DFT results

Formula; Symmetry; Case; Method; Remark; Formation energy [eV/atom]
LaScZnIn; P42/mmc; -; PBEsol+SOC; doubtful: it includes the strain energy of another functional's geometry; -0.28
Mg3PtPd2; P4/mmm; -; HSE; doubtful: it includes the strain energy of another functional's geometry; -0.91
MnNb2S6; C2/m; 2D slab, 1 layer; HSE; "not the ground state; doubtful: it includes the strain energy of another functional's geometry"; -0.95
Ga2Al3As4Sb; Imm2; -; r²SCAN-L; doubtful: it includes the strain energy of another functional's geometry; -0.45
Zr3TiTa4Ge4; Amm2; -; r²SCAN; -; -0.66
BaGeAs2; I-42d; -; r²SCAN; -; -0.72
Hf8Si; I4/mmm; -; r²SCAN+SOC; doubtful: it includes the strain energy of another functional's geometry; -0.09
HfZr2W3N6; P3; -; DFT-LDA; doubtful: it includes the strain energy of another functional's geometry; -1.61